Simulation summary

Within PBEsol, TiZrHfN₃ in I4mm, #107 is found to have a resistivity–mean free path product in the basal plane of 6.332 10⁻¹⁶ Ω m², a ρλ figure of merit for c-axis transport of 16.64 10⁻¹⁶ Ω m², a Poisson's ratio (Hill) of 0.245, a vL (polycrystal) of 7.396 km/s, a transverse wave speed cT in a polycrystalline solid of 4.298 km/s and a Debye temperature (elastic) of 639.0 K.
WVGe2Si2 in P4/mmm was studied in PBEsol, where its resistivity–mean free path product in the basal plane equals 16.35 10⁻¹⁶ Ω m², its ρλ figure of merit for c-axis transport equals 54.58 10⁻¹⁶ Ω m², its Poisson's ratio (Hill) equals 0.176, its vL (polycrystal) equals 6.685 km/s, its transverse wave speed cT in a polycrystalline solid equals 4.190 km/s and its Debye temperature (elastic) equals 573.4 K.
TiHfC in R3m, #160 was studied in vdW-DF-cx, where its resistivity–mean free path product in the basal plane equals 11.71 10⁻¹⁶ Ω m² and its ρλ figure of merit for c-axis transport equals 18.59 10⁻¹⁶ Ω m².
fcc Ca in Fm-3m (-4.5% biaxial strain in the (001) plane, other dimensions held) was studied in LDA, where its resistivity–mean free path product in the basal plane equals 14.58 10⁻¹⁶ Ω m² and its ρλ figure of merit for c-axis transport equals 15.03 10⁻¹⁶ Ω m².
Li in Im3̄m, #229 (-2.25% biaxial strain parallel to (111)) was studied in PBE, where its resistivity–mean free path product in the basal plane equals 9.148 10⁻¹⁶ Ω m² and its ρλ figure of merit for c-axis transport equals 9.303 10⁻¹⁶ Ω m².
Within AM05, AlC₂ in P6/mmm, #191 (constrained to the AlB₂ lattice) is found to have a resistivity–mean free path product in the basal plane of 3.105 10⁻¹⁶ Ω m² and a ρλ figure of merit for c-axis transport of 7.056 10⁻¹⁶ Ω m².
Within r²SCAN, AlInP₂ in R3̄m, #166 (constrained to the InGaP₂ lattice) is found to have a resistivity–mean free path product in the basal plane of 15.26 10⁻¹⁶ Ω m² and a ρλ figure of merit for c-axis transport of 10.86 10⁻¹⁶ Ω m².
AlB2-type ScB₂ was studied in r²SCAN, where its resistivity–mean free path product in the basal plane equals 9.932 10⁻¹⁶ Ω m² and its ρλ figure of merit for c-axis transport equals 11.98 10⁻¹⁶ Ω m².
tetragonal CsO₂ was studied in r²SCAN, where its resistivity–mean free path product in the basal plane equals 23.94 10⁻¹⁶ Ω m² and its ρλ figure of merit for c-axis transport equals 8.230 10⁻¹⁶ Ω m².
hexagonal close-packed Zn (at p = 5 GPa) was studied in r²SCAN, where its resistivity–mean free path product in the basal plane equals 10.63 10⁻¹⁶ Ω m² and its ρλ figure of merit for c-axis transport equals 7.296 10⁻¹⁶ Ω m².
Within PBEsol, NbTiN₂ in P6̄m2, #187 (constrained to the TiMoN₂ lattice) is found to have a resistivity–mean free path product in the basal plane of 9.751 10⁻¹⁶ Ω m² and a ρλ figure of merit for c-axis transport of 19.78 10⁻¹⁶ Ω m².
omega-phase Ti was studied in AM05, where its resistivity–mean free path product in the basal plane equals 13.26 10⁻¹⁶ Ω m², its ρλ figure of merit for c-axis transport equals 14.60 10⁻¹⁶ Ω m² and its total energy relative to the hexagonal close-packed (A3) phase equals -15.63 meV/atom.
Within rVV10, L10 AgPd is found to have a resistivity–mean free path product in the basal plane of 8.942 10⁻¹⁶ Ω m² and a ρλ figure of merit for c-axis transport of 12.96 10⁻¹⁶ Ω m².
Within r²SCAN, TiAl3 in I4/mmm (on the lattice of VAl3) is found to have a resistivity–mean free path product in the basal plane of 13.30 10⁻¹⁶ Ω m² and a ρλ figure of merit for c-axis transport of 14.06 10⁻¹⁶ Ω m².
γ-AlTi (at p = 15 GPa) was studied in r²SCAN, where its resistivity–mean free path product in the basal plane equals 7.716 10⁻¹⁶ Ω m² and its ρλ figure of merit for c-axis transport equals 9.887 10⁻¹⁶ Ω m².
Within PBEsol, nickeline (NiAs) in P63/mmc (-0.75% uniaxial strain along [0001]) is found to have a resistivity–mean free path product in the basal plane of 8.041 10⁻¹⁶ Ω m², a ρλ figure of merit for c-axis transport of 7.644 10⁻¹⁶ Ω m², a strain energy Es of 0.435 meV/atom and a uniaxial stress (+ tensile, − compressive) of -1.308 GPa.
ZrTaB2 in P4/mmm (on the lattice of ZrTaC2) was studied in PBEsol, where its resistivity–mean free path product in the basal plane equals 9.348 10⁻¹⁶ Ω m² and its ρλ figure of merit for c-axis transport equals 9.100 10⁻¹⁶ Ω m².
Within PBEsol, Mo₂TiCN₂ in P6̄m2, #187 is found to have a resistivity–mean free path product in the basal plane of 13.94 10⁻¹⁶ Ω m², a ρλ figure of merit for c-axis transport of 50.56 10⁻¹⁶ Ω m², a Poisson's ratio (Hill) of 0.220, a vL (polycrystal) of 9.174 km/s, a transverse wave speed cT in a polycrystalline solid of 5.495 km/s and a Debye temperature (elastic) of 845.5 K.
In in I4/mmm (+1.5% biaxial strain in the (001) plane) was studied in PBEsol, where its resistivity–mean free path product in the basal plane equals 6.930 10⁻¹⁶ Ω m², its ρλ figure of merit for c-axis transport equals 7.535 10⁻¹⁶ Ω m², its strain energy Es equals 1.645 meV/atom and its average in-plane normal stress (+ tensile, − compressive) equals 0.674 GPa.
AlB2-type VB₂ in P6/mmm, #191 (at p = 15 GPa) was studied in r²SCAN, where its resistivity–mean free path product in the basal plane equals 7.658 10⁻¹⁶ Ω m² and its ρλ figure of merit for c-axis transport equals 6.034 10⁻¹⁶ Ω m².
γ-VH2 in Fm-3m (-1.5% biaxial strain in the (001) plane) was studied in r²SCAN, where its resistivity–mean free path product in the basal plane equals 7.383 10⁻¹⁶ Ω m², its ρλ figure of merit for c-axis transport equals 6.410 10⁻¹⁶ Ω m², its strain energy Es equals 3.010 meV/atom and its average in-plane normal stress (+ tensile, − compressive) equals -5.313 GPa.
Within r²SCAN, MoTiC in P3m1, #156 is found to have a resistivity–mean free path product in the basal plane of 36.30 10⁻¹⁶ Ω m² and a ρλ figure of merit for c-axis transport of 28.40 10⁻¹⁶ Ω m².
Within r²SCAN, AlCo₂Mo in P4/mmm, #123 (constrained to the NbCo₂Al lattice) is found to have a resistivity–mean free path product in the basal plane of 12.57 10⁻¹⁶ Ω m² and a ρλ figure of merit for c-axis transport of 14.40 10⁻¹⁶ Ω m².
Within PBE, NbC in P6̄m2, #187 is found to have a resistivity–mean free path product in the basal plane of 6.618 10⁻¹⁶ Ω m² and a ρλ figure of merit for c-axis transport of 8.437 10⁻¹⁶ Ω m².